[N12] Ti3O4 (space group I4/mmm, no. 139), S-for-O substitution (4-fold site), sublattice concentration 1/20: density of states N(E) averaged over approximately E_F ± 0.4 eV = 0.458 states/eV per atom
[DFT (PBEsol)] Hf2TiAl3 (space group P6_3/mmc, no. 194): density of states N(E) averaged over approximately E_F ± 0.4 eV = 0.908 states/eV per atom, G_VRH = 72.55 GPa, Hill Young's modulus E_H = 181.2 GPa, elastic stiffness c11 = 223.3 GPa, elastic stiffness c12 = 60.63 GPa, elastic stiffness c13 = 78.01 GPa
[r2SCAN+rVV10] W2MoSe2Te4 (space group P3m1, no. 156), neutral Te vacancy defect (site 4 of 4), 36 atoms per supercell: calculated maximum gap around the Fermi energy = 0.222 eV, calculated energy of the lowest unoccupied state relative to the highest occupied state = 0.222 eV
[DFT-LDA] Zn2GeSiP4 (space group I-4, no. 82), B-for-Si substitution, sublattice concentration 1/4 (remark: doubtful: it includes the strain energy of another functional's geometry): ΔE_sub = 1.13 eV
[HSE12s] IrCo2Ga (1 1 0) (space group F-43m, no. 216), film 8.2 angstroms in thickness: density of states N(E) averaged over approximately E_F ± 0.2 eV = 0.278 states/eV per atom, electron spin polarization in an energy window around E_F = 3.97 %, highest spin moment of any atom = 2.589 Bohr magnetons
[TASK] CdGaSbTe (11-20) (space group R3m, no. 160), film 8.8 angstroms in thickness: CBM depth below vacuum = 3.33 eV
[r2SCAN+rVV10] HfNi2Te3 (0 0 1) (space group C2/m, no. 12), film 14.2 angstroms in thickness: density of states N(E) averaged over approximately E_F ± 0.2 eV = 0.832 states/eV per atom
[MACE-MPA-0 (machine-learned potential)] CaNi2Cu4 (1 0 1) (space group I4/mmm, no. 139), film 7.6 angstroms in thickness: surface energy per unit area = 1.39 J/m2